{"compound": "(001)-oriented Rh₄HgZnTe₂ surface", "space_group": "P4mm, No. 99", "system": "slab: large", "method": "RPBE", "RPBE ΔE_ads(*H) [eV]": -0.19, "energy of adsorption of OOH (GGA-RPBE) [eV]": 4.67, "H adsorption energy minus OOH adsorption energy (RPBE) [eV]": -4.85}
{"compound": "Lu₁₂BeZr₁₀O₃₈(SO₄)", "space_group": "Cm, No. 8", "method": "r2SCAN", "theoretical density [g/cm3]": 6.13, "cohesive energy of the solid [eV per atom]": 7.06}